First-principles data

CoSbS (space group P213), (001) surface, 8.8 Å film
functional: DFT (PBE)
mean distance to the nearest neighbour: 2.297 Å
distance between the film's outermost nuclei: 7.373 Å
shortest distance between two atoms: 2.170 Å

ordered Zr₀.₅Ti₀.₅Si₂(110) surface (space group F222), film thickness 6.4 Å
functional: DFT (PBE)
mean distance to the nearest neighbour: 2.505 Å
distance between the film's outermost nuclei: 5.720 Å
shortest distance between two atoms: 2.433 Å

MoSeS (space group Pm), two-dimensional structure, number of layers: 2
functional: PBE+D3(BJ)
mean distance to the nearest neighbour: 2.441 Å
height between the outermost atoms: 9.603 Å
mean spacing of the layers: 6.216 Å

NiPt₂Fe(110) surface (space group P4/mmm), film thickness 5.8 Å
functional: DFT (PBE)
mean distance to the nearest neighbour: 2.626 Å
distance between the film's outermost nuclei: 3.769 Å
shortest distance between two atoms: 2.608 Å

high-temperature clinoenstatite (MgSiO3) (space group C2/c), (001) surface, 7.4 Å film
functional: DFT (PBEsol)
mean distance to the nearest neighbour: 1.696 Å
distance between the film's outermost nuclei: 6.162 Å
shortest distance between two atoms: 1.557 Å

NiSeS(001) surface (space group P2₁/c), film thickness 11.4 Å
functional: DFT (PBEsol)
mean distance to the nearest neighbour: 2.271 Å
distance between the film's outermost nuclei: 10.30 Å
shortest distance between two atoms: 2.125 Å

Ge₂N₂O(010) surface (space group Cmc2₁), film thickness 11.6 Å
functional: DFT (PBEsol)
mean distance to the nearest neighbour: 1.792 Å
distance between the film's outermost nuclei: 10.24 Å
shortest distance between two atoms: 1.739 Å

Pd₃Rb₂Se₄(010) surface (space group Fddd), film thickness 5.5 Å
functional: DFT (PBEsol)
mean distance to the nearest neighbour: 2.614 Å
distance between the film's outermost nuclei: 3.762 Å
shortest distance between two atoms: 2.359 Å

I-WCu₂S₄, two-dimensional structure, number of layers: 2
functional: PBE+D3(BJ)
mean distance to the nearest neighbour: 2.261 Å
height between the outermost atoms: 7.570 Å
mean spacing of the layers: 4.958 Å

NbSnPtSe5S, sheet
functional: DFT (PBEsol)
mean distance to the nearest neighbour: 2.523 Å
height between the outermost atoms: 3.346 Å
lattice constant a: 3.613 Å
lattice constant b: 18.39 Å
mean distance from S to its 3 nearest neighbours: 2.444 Å
mean distance from Se to its 3 nearest neighbours: 2.622 Å

SnPbSSe(11-20) surface (space group R3m), film thickness 10.7 Å
functional: DFT (PBE)
mean distance to the nearest neighbour: 2.697 Å
distance between the film's outermost nuclei: 8.415 Å
shortest distance between two atoms: 2.618 Å

AlAg(11-20) surface (space group R-3m), film thickness 7.4 Å
functional: DFT (PBE)
mean distance to the nearest neighbour: 2.755 Å
distance between the film's outermost nuclei: 5.965 Å
shortest distance between two atoms: 2.701 Å